Computed values

Q: What does HISS give for a V_O centre in the near-interface region of the SiO₂/4H-SiC(1-100) system (a-SiO₂ side, 1.3 Å from interface 1, site with 2 Si nearest neighbors) (remark: one site in one model; its rebonding leaves an atom further out short of a bond; not converged with the cell's size; the same calculation in HSE06 missed its lab check)?
A: The thermodynamic transition level ε(+2/0) relative to the 4H-SiC valence band maximum is 0.04 eV.